Computed values

Fe incorporated on the Pt sublattice in PtCu₃ (Pm3̄m) (doped with 11.1% iron) was studied in PBEsol+DMFT, where its maximum long-time d-shell magnetic moment in the paramagnetic phase equals 2.632 μB and its max. instantaneous d moment equals 2.758 μB. Within rVV10, As incorporated on the Se sublattice (site 3 of 4) in Ta₃ReSe₈ (Imm2) (doped with 6.25% arsenic) is found to have an average DOS within approximately ±0.4 eV of the Fermi level of 0.418 states/eV per atom. Ag₃PSe₄ (Pmn2₁) was studied in HSE06 hybrid DFT, where its calculated widest DOS gap near the Fermi level EF equals 1.309 eV and its calculated E_LUMO − E_HOMO equals 1.309 eV. Within r2SCAN meta-GGA, a neutral In vacancy in HfTiInAl (P4mm) (32-atom cell) is found to have an average DOS within approximately ±0.4 eV of the Fermi level of 0.744 states/eV per atom. Ca₂AgAl₇ (P4̄m2) was studied in r2SCAN+SOC, where its average DOS within approximately ±0.4 eV of the Fermi level equals 0.235 states/eV per atom. Within r2SCAN meta-GGA, Ca₂SnS₃O (Pmc2₁) is found to have a me* of 0.34 mₑ. A (100)-oriented surface of Sr₃Cr₂O₈ (C2) (8.6 Å slab) was studied in r2SCAN meta-GGA, where its EA equals 3.91 eV. WPt₁₂ (Im3̄) was studied in HSE06 hybrid DFT, where its average DOS within approximately ±0.4 eV of the Fermi level equals 0.756 states/eV per atom.